K3DySc2Te6 [C2/m]; r²SCAN+rVV10; hole effective mass along a 0.33 m₀; hole effective mass along b 0.33 m₀; effective hole mass along the ab-plane normal 2.5 m₀